Al5 Cu1 Ni6 in #71, Fe_Ni defect (next to 6 Al, 2 Cu and 6 Ni), 16.7% Fe substitution / hybrid DFT (HSE06) (remark: doubtful: it relaxed to a cell whose proportions differ from the given one's by over 8%) / density of states within about 0.4 eV of the Fermi level: 0.259 states/eV per atom / spin polarisation near the Fermi level: 2.68 % / net spin moment of the cell: 3.485 μB / largest spin moment on one atom: 2.678 μB
C5 Mo1 Nb1 W3 in #156, V_C⁰ defect (site 2 of 5), simulation box of 40 atoms / hybrid DFT (HSE06) / density of states within about 0.4 eV of the Fermi level: 0.201 states/eV per atom
Ca2 Ge2 Mn1 in #12, Hᵢ⁰ defect, simulation box of 30 atoms / DFT (PBEsol) / density of states within about 0.4 eV of the Fermi level: 0.540 states/eV per atom / spin polarisation near the Fermi level: -3.39 % / net spin moment of the cell: 0.511 μB / largest spin moment on one atom: 3.168 μB
As1 P1 Sc2 in #123, Liᵢ⁰ defect, simulation box of 32 atoms / v2-sregTM / density of states within about 0.4 eV of the Fermi level: 0.155 states/eV per atom
hexagonal zirconium monoxide in #189 / DFT (PBEsol) / density of states within about 0.4 eV of the Fermi level: 0.109 states/eV per atom
Ir1 La1 N1 Si1 in #129, C_N defect, 1 in every 8 substituted / DFT (PBEsol) / density of states within about 0.4 eV of the Fermi level: 0.330 states/eV per atom
Cu1 Ga4 in #152 / r2SCAN+rVV10 / density of states within about 0.4 eV of the Fermi level: 0.320 states/eV per atom
Pt3 Rh1 Sb8 in #148 / r2SCAN+rVV10 / density of states within about 0.4 eV of the Fermi level: 0.360 states/eV per atom
Ti6Sn2O in Fm-3m, neutral O vacancy, 36-atom cell / DFT (PBEsol) / density of states within about 0.4 eV of the Fermi level: 1.158 states/eV per atom
La2Ru2GeSi in P4mm / DFT (PBEsol) / density of states within about 0.4 eV of the Fermi level: 0.696 states/eV per atom
Al1 Zn1 Zr2 in #139 / DFT (r2SCAN) / density of states within about 0.4 eV of the Fermi level: 0.693 states/eV per atom
TiNbRu6 in P4/mmm / hybrid DFT (HSE06) / density of states within about 0.4 eV of the Fermi level: 0.918 states/eV per atom
SrCa3Rh in R-3m, Zr substituting for Ca, 1 in 21 / hybrid DFT (HSE06) / density of states within about 0.4 eV of the Fermi level: 0.621 states/eV per atom
C14 MgIr₂, V_Ir⁰ defect (6-fold site), simulation box of 36 atoms / optPBE-vdW / density of states within about 0.4 eV of the Fermi level: 0.784 states/eV per atom
Ba2 Ga4 Pd1 Pt3 in #21 / hybrid DFT (HSE06) / density of states within about 0.4 eV of the Fermi level: 0.442 states/eV per atom
C2 Ga1 Nb3 in #194, Hf_Nb defect (3-fold site), 1 in every 24 substituted / DFT (r2SCAN) / density of states within about 0.4 eV of the Fermi level: 0.304 states/eV per atom
B4 Cr1 W3 in #1, C_B defect (site 4 of 4), 1 in every 16 substituted / OFR2 / density of states within about 0.4 eV of the Fermi level: 0.448 states/eV per atom
As1 Ti2 in #157, V_As⁰ defect (site 2 of 2), simulation box of 54 atoms / DFT (PBEsol) / density of states within about 0.4 eV of the Fermi level: 0.841 states/eV per atom
Hf4Co7Si6 in Im-3m, Au substituting for Co (6-fold site), 1 in 14 / v2-sregTM / density of states within about 0.4 eV of the Fermi level: 0.576 states/eV per atom
Sr3PtIn3Sn2 in P-62m / LDA (VWN) / density of states within about 0.4 eV of the Fermi level: 0.461 states/eV per atom
Ba3 Ge2 Zn4 in #12, V_Ge⁰ defect, simulation box of 27 atoms / DFT (r2SCAN) (remark: doubtful: the average over energy may be far from the value at the Fermi level itself, and can even change the other way) / density of states within about 0.4 eV of the Fermi level: 0.607 states/eV per atom
C1 N4 V1 Zr4 in #1, v_N⁰ defect (site 4 of 4), simulation box of 30 atoms / v2-sregTM / density of states within about 0.4 eV of the Fermi level: 0.423 states/eV per atom
Sc4 Si1 Te3 in #13, Se_Te defect (site 1 of 3), 1 in every 12 substituted / DFT (LDA) / density of states within about 0.4 eV of the Fermi level: 0.475 states/eV per atom
Mo2 S1 Se7 Ti1 W1 in #1, pair in the close arrangement / rev-vdW-DF2 / density of states within about 0.4 eV of the Fermi level: 0.375 states/eV per atom
Al4 Ca3 Pd4 in #121 / DFT (LDA) / density of states within about 0.4 eV of the Fermi level: 0.474 states/eV per atom
Ga4 Ge1 La1 Rh1 Si1 in #99 / rev-vdW-DF2 / density of states within about 0.4 eV of the Fermi level: 0.329 states/eV per atom
As3 Sc4 Te1 in #194, P_As defect (site 1 of 2), 1 in every 18 substituted / r2SCAN+rVV10 / density of states within about 0.4 eV of the Fermi level: 0.298 states/eV per atom
Cu1 Rh5 Ti4 in #123, Co_Cu defect, 1 in every 4 substituted / DFT (r2SCAN) / density of states within about 0.4 eV of the Fermi level: 0.862 states/eV per atom / spin polarisation near the Fermi level: -4.90 % / net spin moment of the cell: 2.551 μB / largest spin moment on one atom: 2.174 μB
Ir3 Mg2 Ta2 in #166, Ag_Ir defect (11-fold site), 1 in every 12 substituted / HISS / density of states within about 0.4 eV of the Fermi level: 0.211 states/eV per atom
ThSi2-type YSi2 in I41/amd / HISS / density of states within about 0.4 eV of the Fermi level: 0.339 states/eV per atom
Al1 Cr4 Nb5 in #123 / DFT (r2SCAN) / density of states within about 0.4 eV of the Fermi level: 0.857 states/eV per atom
Cu1 Mg1 Rh1 Sn1 in #216, In_Sn defect, 12.5% In substitution / hybrid DFT (HSE06) / density of states within about 0.4 eV of the Fermi level: 0.335 states/eV per atom